SnGeSb4Se8 (Cm, No. 8)
functional: GGA-PBEsol
lattice constant a: 12.78 Å
cell length b: 5.680 Å
unit cell dimension c: 11.48 Å
ρ: 5.760 g/cc
mean NN distance: 2.685 Å
β (conventional cell): 115.0 °

ordered Ge0.8Si0.2 (C2/m, No. 12)
functional: GGA-PBEsol
lattice constant a: 13.21 Å
cell length b: 3.985 Å
unit cell dimension c: 9.753 Å
ρ: 4.738 g/cc
mean NN distance: 2.418 Å
β (conventional cell): 119.5 °

NaSbO2 (P4mm)
functional: GGA-PBEsol
remark: doubtful
lattice constant a: 3.901 Å
unit cell dimension c: 3.913 Å

Ta6C2N (P312), -0.75% biaxial strain in the (0001) plane
functional: GGA-PBE
lattice constant a: 5.339 Å
unit cell dimension c: 4.974 Å
ρ: 15.20 g/cc
mean NN distance: 2.169 Å
shortest bond length from Ta to its first coordination sphere: 2.167 Å
longest Ta–neighbour distance in the first coordination sphere: 2.179 Å

Cd2NF (R-3m, No. 166), ε_[0001] = +1.5%, uniaxial
functional: GGA-PBEsol
lattice constant a: 3.424 Å
unit cell dimension c: 16.78 Å
ρ: 7.538 g/cc
mean NN distance: 2.365 Å
shortest bond length from F to its first coordination sphere: 2.553 Å
longest F–neighbour distance in the first coordination sphere: 2.553 Å

K4TiCO6 (C2)
functional: GGA-PBEsol
lattice constant a: 11.84 Å
cell length b: 5.925 Å
unit cell dimension c: 6.721 Å
ρ: 2.646 g/cc
mean NN distance: 1.887 Å
β (conventional cell): 123.8 °

Sm3TbFe4O12 (P-42m, No. 111)
functional: PBE+U
lattice constant a: 5.485 Å
unit cell dimension c: 7.800 Å

ordered TiCl1.5Br1.5, two-dimensional structure
functional: GGA-PBEsol
lattice constant a: 6.032 Å
cell length b: 10.63 Å
mean NN distance: 2.433 Å
thickness t measured between outermost atomic centres: 3.056 Å
shortest bond length from Ti to its first coordination sphere: 2.362 Å
longest Ti–neighbour distance in the first coordination sphere: 2.581 Å

ZrTi2FeNi2 (P2_1/m, No. 11)
functional: GGA-PBEsol
lattice constant a: 2.995 Å
cell length b: 4.102 Å
unit cell dimension c: 13.67 Å
ρ: 7.142 g/cc
mean NN distance: 2.488 Å
β (conventional cell): 94.02 °

InC6 (P6/mmm, No. 191)
functional: GGA-PBE
lattice constant a: 4.267 Å
unit cell dimension c: 7.130 Å
ρ: 2.761 g/cc
mean NN distance: 1.767 Å

Co2SbAsS2 (P21)
functional: GGA-PBE
lattice constant a: 5.716 Å
cell length b: 5.720 Å
unit cell dimension c: 5.726 Å
ρ: 6.718 g/cc
mean NN distance: 2.335 Å
β (conventional cell): 90.86 °

Zr3Ni20B6 (Fm-3m)
functional: GGA-PBE
lattice constant a: 10.68 Å
measured: a = 10.594 Å (Cr23C6 type (tau))

BaSrDyTaO6 (F-43m)
functional: GGA-PBE
lattice constant a: 8.489 Å
ρ: 7.213 g/cc
mean NN distance: 2.227 Å

YSc4N5 (C2/m, No. 12), +1% (001) biaxial strain
functional: r²SCAN
lattice constant a: 10.88 Å
cell length b: 3.278 Å
unit cell dimension c: 7.962 Å
ρ: 4.571 g/cc
mean NN distance: 2.239 Å
shortest bond length from N to its first coordination sphere: 2.193 Å

HgTe (P3221), +1% biaxial strain in the (0001) plane
functional: GGA-PBE
lattice constant a: 4.803 Å
unit cell dimension c: 10.39 Å
ρ: 7.875 g/cc
mean NN distance: 2.732 Å
shortest bond length from Hg to its first coordination sphere: 2.732 Å
longest Hg–neighbour distance in the first coordination sphere: 2.732 Å
measured: unstrained HgTe (F-43m): density 8.17 g/cm³

MoVS4 (P-3m1)
functional: PBE+D3(BJ)
lattice constant a: 3.144 Å
unit cell dimension c: 23.65 Å
ρ: 4.514 g/cc
mean NN distance: 2.369 Å